First-principles data

r2SCAN predicts that an O atom (bonded to 2 In, 1 Ga and 1 Zn; 3.19 Å from the defect) at an O vacancy holding one H (charge +1; as H on metal; the missing O was bonded to 2 In and 2 Zn; nearest metals Zn at 1.7 Å, Zn at 2.0 Å, In at 2.1 Å, In at 3.0 Å and In at 3.5 Å) in amorphous InGaZnO4 cooled from the melt at 270 K/ps (remark: such values missed their lab check; a learned potential made the glass; the sign means little, as η is near 1) has a ¹⁷O quadrupole coupling constant (C_Q) of -1.29 MHz and a quadrupole asymmetry parameter η of 0.94.
HSE06 on r2SCAN geometries gives an O atom (bonded to 1 In, 1 Ga and 1 Zn; 3.54 Å from the defect) at interstitial H (charge -1; as a hydroxyl; nearest metals Zn at 2.6 Å, In at 2.7 Å, In at 2.7 Å, Zn at 2.9 Å and In at 2.9 Å) in amorphous In-Ga-Zn oxide (In:Ga:Zn = 2:1:2) (remark: such values missed their lab check; a learned potential made the glass; it may ionize in a larger cell; metals trap two of the electrons, and in HSE06 such forms are almost never as stable as charge +1) a ¹⁷O quadrupole coupling constant (C_Q) of 4.26 MHz.
r2SCAN gives an O atom (bonded to 2 Ga and 1 Zn at 1.88 to 1.98 Å) in non-crystalline In–Ga–Zn oxide with [In]:[Ga]:[Zn] = 1:3:2 (non-defective cell, melt-quench realization 3) (remark: such values missed their lab check; a learned potential made the glass) a ¹⁷O quadrupole coupling constant (C_Q) of 3.82 MHz and a quadrupole asymmetry parameter η of 0.37.
r2SCAN gives an O atom (bonded to 2 In, 1 Ga and 1 Zn; 3.45 Å from the defect) at an O vacancy holding one H (charge +1; as H on metal; the missing O was bonded to 3 In; nearest metals In at 2.0 Å, In at 2.3 Å, In at 2.5 Å, Zn at 3.6 Å and In at 3.7 Å) in non-crystalline In–Ga–Zn oxide with [In]:[Ga]:[Zn] = 3:1:2 (remark: such values missed their lab check; a learned potential made the glass) a ¹⁷O quadrupole coupling constant (C_Q) of -4.06 MHz and a quadrupole asymmetry parameter η of 0.85.
HSE06 on r2SCAN geometries gives an O atom (bonded to 3 Ga and 1 Zn; 3.82 Å from the defect) at interstitial H (charge +1; as a hydroxyl; nearest metals Ga at 2.4 Å, Zn at 2.8 Å, In at 2.8 Å, In at 3.4 Å and In at 3.5 Å) in non-crystalline In–Ga–Zn oxide with [In]:[Ga]:[Zn] = 2:3:1 (remark: such values missed their lab check; a learned potential made the glass) a ¹⁷O quadrupole coupling constant (C_Q) of -2.21 MHz.
LAK on r2SCAN geometries predicts that an O atom (bonded to 3 Ga; 3.55 Å from the defect) at interstitial H (charge -1; as a hydroxyl; nearest metals Ga at 2.5 Å, Ga at 2.5 Å, Ga at 2.7 Å, Ga at 3.0 Å and Ga at 3.1 Å) in amorphous In-Ga oxide (In:Ga = 1:5) (remark: such values missed their lab check; a learned potential made the glass; metals trap two of the electrons, and in HSE06 such forms are almost never as stable as charge +1; includes a lasting rearrangement of the glass) has a ¹⁷O quadrupole coupling constant (C_Q) of 6.26 MHz.
r2SCAN gives an O atom (bonded to 3 In and 1 Ga; 2.95 Å from the defect) at interstitial H (charge -1; as a hydroxyl; nearest metals In at 2.6 Å, Ga at 2.6 Å, In at 2.8 Å, In at 2.8 Å and In at 3.1 Å) in amorphous indium-gallium oxide (3:1 In:Ga) (remark: such values missed their lab check; a learned potential made the glass; it may ionize in a larger cell; metals trap two of the electrons, and in HSE06 such forms are almost never as stable as charge +1; includes a lasting rearrangement of the glass) a ¹⁷O quadrupole coupling constant (C_Q) of 1.10 MHz and a quadrupole asymmetry parameter η of 0.40.
HSE06 on r2SCAN geometries gives an O atom (bonded to 3 In and 1 Zn; 3.18 Å from the defect) at interstitial H (charge -1; as a hydroxyl; nearest metals Zn at 2.5 Å, In at 2.8 Å, In at 2.8 Å, Ga at 3.0 Å and Ga at 3.1 Å) in non-crystalline In–Ga–Zn oxide with [In]:[Ga]:[Zn] = 4:1:1 (remark: such values missed their lab check; a learned potential made the glass; it may ionize in a larger cell; metals trap two of the electrons, and in HSE06 such forms are almost never as stable as charge +1) a ¹⁷O quadrupole coupling constant (C_Q) of -1.89 MHz.
r2SCAN predicts that an O atom (bonded to 2 In, 1 Ga and 1 Zn at 1.84 to 2.47 Å) in non-crystalline In–Ga–Zn oxide with [In]:[Ga]:[Zn] = 2:1:1 (non-defective cell, melt-quench realization 1) (remark: such values missed their lab check; a learned potential made the glass) has a ¹⁷O quadrupole coupling constant (C_Q) of 3.88 MHz and a quadrupole asymmetry parameter η of 0.11.
HSE06 on r2SCAN geometries predicts that an O atom (bonded to 2 In and 1 Ga; 3.01 Å from the defect) at an O vacancy holding one H (charge +1; as H on metal; the missing O was bonded to 1 In and 2 Ga; nearest metals Zn at 2.0 Å, In at 2.3 Å, Ga at 2.7 Å, Ga at 3.1 Å and Ga at 3.4 Å) in amorphous In-Ga-Zn oxide (In:Ga:Zn = 1:4:1) (remark: such values missed their lab check; a learned potential made the glass; includes a lasting rearrangement of the glass) has a ¹⁷O quadrupole coupling constant (C_Q) of 5.58 MHz.
HSE06 on r2SCAN geometries gives an O atom (bonded to 1 Ga and 2 Zn; 2.64 Å from the defect) at an O vacancy (charge 0; the missing O was bonded to 2 Ga and 1 Zn; nearest metals Ga at 1.3 Å, Ga at 1.3 Å, Zn at 3.0 Å, Zn at 3.0 Å and Zn at 3.5 Å) in non-crystalline In–Ga–Zn oxide with [In]:[Ga]:[Zn] = 1:3:6 (remark: such values missed their lab check; a learned potential made the glass; includes a lasting rearrangement of the glass) a ¹⁷O quadrupole coupling constant (C_Q) of 4.54 MHz.
LAK on r2SCAN geometries predicts that an O atom (bonded to 2 In, 1 Ga and 1 Zn; 3.92 Å from the defect) at interstitial H (charge -1; as a hydroxyl; nearest metals In at 2.6 Å, In at 2.6 Å, In at 2.8 Å, Zn at 3.1 Å and In at 3.2 Å) in non-crystalline In–Ga–Zn oxide with [In]:[Ga]:[Zn] = 2:2:1 (remark: such values missed their lab check; a learned potential made the glass; metals trap two of the electrons, and in HSE06 such forms are almost never as stable as charge +1; includes a lasting rearrangement of the glass; the sign means little, as η is near 1) has a ¹⁷O quadrupole coupling constant (C_Q) of 2.92 MHz.
LAK on r2SCAN geometries predicts that an O atom (bonded to 2 Ga and 1 Zn at 1.83 to 2.03 Å) in amorphous gallium-zinc oxide (1:1 Ga:Zn) (non-defective cell, melt-quench realization 2) (remark: such values missed their lab check; a learned potential made the glass; the sign means little, as η is near 1) has a ¹⁷O quadrupole coupling constant (C_Q) of 4.49 MHz.
r2SCAN predicts that an O atom (bonded to 1 In and 2 Ga; 2.76 Å from the defect) at an O vacancy holding one H (charge +1; as H on metal; the missing O was bonded to 1 In and 3 Ga; nearest metals Ga at 2.1 Å, Ga at 2.1 Å, In at 2.2 Å, Ga at 2.4 Å and Ga at 3.2 Å) in amorphous In-Ga oxide (In:Ga = 1:2) (remark: such values missed their lab check; a learned potential made the glass) has a ¹⁷O quadrupole coupling constant (C_Q) of 5.23 MHz and a quadrupole asymmetry parameter η of 0.37.
LAK on r2SCAN geometries gives an O atom (bonded to 3 In at 2.07 to 2.10 Å) in amorphous In-Ga-Zn oxide (In:Ga:Zn = 10:1:1) (defect-free, quenched sample 2) (remark: such values missed their lab check; a learned potential made the glass) a ¹⁷O quadrupole coupling constant (C_Q) of 4.81 MHz.
LAK on r2SCAN geometries predicts that an O atom (bonded to 2 In and 2 Zn; 2.78 Å from the defect) at interstitial H (charge +1; as a hydroxyl; nearest metals Zn at 2.4 Å, Zn at 2.5 Å, In at 2.5 Å, Zn at 2.5 Å and Ga at 2.6 Å) in non-crystalline In–Ga–Zn oxide with [In]:[Ga]:[Zn] = 5:1:6 (remark: such values missed their lab check; a learned potential made the glass) has a ¹⁷O quadrupole coupling constant (C_Q) of 1.21 MHz.